Q: What does HSE06 on r2SCAN geometries give for an O atom (bonded to 2 In and 1 Ga; 3.34 Å from the defect) at an O vacancy holding one H (charge +1; as H on metal; the missing O was bonded to 3 In and 1 Ga; nearest metals In at 2.1 Å, In at 2.1 Å, Ga at 2.4 Å, In at 2.6 Å and In at 3.6 Å) in a-In-Ga-O (cation ratio In:Ga = 3:1) (remark: such values missed their lab check; a learned potential made the glass)?
A: The ¹⁷O QCC (C_Q) is 4.92 MHz.

Q: What does CCSD(T) with measured sublimation enthalpies give for the reaction IrCp(CO)2(g) + 9/5 N2H4(g) → Ir(s) + 18/5 HCN(g) + 2 CO(g) + 3/2 H2(g) + 7/5 CH4(g)?
A: The reaction enthalpy ΔH at T = 298 K is 1.53 eV.

Task: estimate the DFT-r2SCAN result for Li/Ga co-substituted wurtzite ZnO with cation-site fractions of 16.7% Li and 16.7% Ga (stress-free, one Zn32Li8Ga8O48 SQS, homogeneous ferroelectric reversal along the path through the layered-hexagonal nonpolar reference) (remark: the same calculation in r2SCAN+rVV10 missed its lab check; real films switch at far lower fields).
Answer: forward-switching intrinsic Ec, from the steepest gradient of the energy–polarization path 14.8 MV/cm and ideal coercive field from the steepest point of the switching energy profile, backward 15.2 MV/cm

Task: estimate the DFT-HSE06 result for an Ir substitutional on In in bixbyite diindium trioxide (No. 206) (In site surrounded by 6 O atoms averaging 2.18 Å away, m_tot(q = +3) = 3 μB, m_tot(q = +2) = 2 μB) (remark: such values missed their lab check).
Answer: reorganization energy in charge state +3, from the optimized geometry of charge state +2 0.67 eV, Huang–Rhys factor S for relaxation in charge state +3 from the geometry of charge state +2 16, effective phonon frequency ħΩ for charge state +3 in the +3/+2 configuration coordinate diagram 35 meV, reorganization energy in charge state +2, from the optimized geometry of charge state +3 0.71 eV, Huang–Rhys factor S for relaxation in charge state +2 from the geometry of charge state +3 16 and effective phonon frequency ħΩ for charge state +2 in the +3/+2 configuration coordinate diagram 38 meV